Simulation summary

Q: What does DFT-r2SCAN give for interstitial O near the interface of amorphous ZrO2 on amorphous Al2O3 (5.3 Å into the amorphous ZrO2 from interface 1, bonded to 3 Zr at charge +2, bonded to 3 Zr at charge -2) (remark: one site in one model; shallow levels aren't counted; the defect moves or rebonds away from this site; its depth differs with its charge)?
A: The stable charge state at the VBM of amorphous ZrO2 is 2 e and the equilibrium defect charge in the n-type limit, EF = EC of amorphous ZrO2 is -2 e.

Task: estimate the HISS result for missing O atom near the interface of amorphous ZrO2 with amorphous SiO2 (a-SiO2 side, 2.7 Å from interface 2, site with 2 Si nearest neighbors) (remark: one site in one model; shallow levels aren't counted).
Answer: stable charge state at the VBM of amorphous ZrO2 2 e and equilibrium defect charge in the n-type limit, EF = EC of amorphous ZrO2 0.00 e